DFT results

Calculations on the reaction ZnEt2 → ZnEt* + Et* (ZnEt2 = diethylzinc) at a full inhibitor layer of butanethiol (bound by BuSH → C4H9S* + ½ H2; 5.6 per nm²), less one molecule per cell, on bare TiN(100) (1.78 nm² cell, gas at 10 Pa) with transition-state theory on optB88-vdW//r2SCAN+rVV10 (remark: not checked against measurements; from a constrained structure, not a true saddle; other bonds change too; the inhibitors move aside, over an unknown barrier; the reference layer relaxed to a lower form; the top may be a constrained point on the way into the layer; with estimated vibrations) yield a log10 of the rate constant of the reaction from the adsorbed state in s⁻¹ (250 °C) of 3.0.
Calculations on RuO4 adsorbed on a full inhibitor layer of (dimethylamino)dimethyl(octyl)silane (bound by SiMe2(nOct)(NMe2) → SiC12H28N* + ½ H2; 1.9 per nm²) on bare Ru(0001) (1.57 nm² cell) with transition-state theory on rev-vdW-DF2//r2SCAN+rVV10 (remark: not checked against measurements; the adsorbed precursor is ionized, so this holds only at about one per cell; the inhibitors move aside, over an unknown barrier; with estimated vibrations) yield a Arrhenius activation energy of molecular desorption (250 °C) of 0.80 eV, a log10 of the rate constant of molecular desorption in s⁻¹ (150 °C) of 5.8, a log10 of the rate constant of molecular desorption in s⁻¹ (250 °C) of 7.7 and a log10 of the rate constant of molecular desorption in s⁻¹ (350 °C) of 8.9.